the (001) VGa<sub>2</sub>Al<sub>8</sub> surface (P-1, No. 2) (film 20.8 angstroms in thickness) was studied in DFT (PBEsol), where its surface energy equals 1.1 J/m². Within r2SCAN meta-GGA, a neutral As self-interstitial (As<sub>i</sub>) in Pb<sub>4</sub>AsI<sub>5</sub> (P-1, No. 2) (supercell size: 30 atoms) is found to have a largest shift of a host atom of 1.111 Å.